Calculated properties

[r2SCAN meta-GGA] tetragonal Cu4Ga3GeY2 in P-4m2, No. 115: ε2^inter(0.5 eV) = 63, ε2^inter(0.75 eV) = 37, ε2^inter(1 eV) = 25, ε2^inter(1.25 eV) = 17, ε2^inter(1.5 eV) = 18, ε2^inter(2 eV) = 12
[r2SCAN meta-GGA] Sc5CuAu4 in P4/mmm: ε2^inter(0.5 eV) = 73, ε2^inter(0.75 eV) = 27, ε2^inter(1 eV) = 10, ε2^inter(1.25 eV) = 5.9, ε2^inter(1.5 eV) = 6.0, ε2^inter(2 eV) = 5.4
[r2SCAN meta-GGA] tetragonal Ga4La2MgZn3 in P-4m2, No. 115: ε2^inter(3 eV) = 16, ε2^inter(5 eV) = 7.6
[r2SCAN meta-GGA] hexagonal C2SbZr3 in P6_3/mmc, No. 194: ε2^inter(3 eV) = 11, ε2^inter(5 eV) = 9.0
[r2SCAN meta-GGA] Ca3Cu4Ga4 in I-43m: ε2^inter(3 eV) = 8.7, ε2^inter(5 eV) = 6.5
[r²SCAN+rVV10] orthorhombic As3Bi in Pmm2, No. 25: ε2^inter(3 eV) = 20, ε2^inter(5 eV) = 7.5
[r2SCAN meta-GGA] hexagonal Ir6MoRh in P-6m2, No. 187: ε2^inter(0.5 eV) = 160, ε2^inter(0.75 eV) = 87, ε2^inter(1 eV) = 64, ε2^inter(1.25 eV) = 44, ε2^inter(1.5 eV) = 36, ε2^inter(2 eV) = 37
[r2SCAN meta-GGA] hexagonal Au2GeLa in P6_3/mmc, No. 194: ε2^inter(3 eV) = 12, ε2^inter(5 eV) = 6.2